crystal, space group, case, functional, result
Al7Nb, Fm-3m, -, WC, average DOS within approximately ±0.2 eV of the Fermi level 0.584 states/eV per atom
BiSc3SbTe, C2/c, -, r²SCAN, E_f -1.13 eV atom⁻¹
Al2In2As3Sb, R3m, +3% uniaxial strain along [1-100], HISS, "calculated minimum direct band gap 0.507 eV; E(ε) − E(0) 7.162 meV atom⁻¹; uniaxial stress (+ tensile, − compressive) 2.922 GPa"
SrLaAl2Si2, P-3m1, -, LAK, average DOS within approximately ±0.2 eV of the Fermi level 0.351 states/eV per atom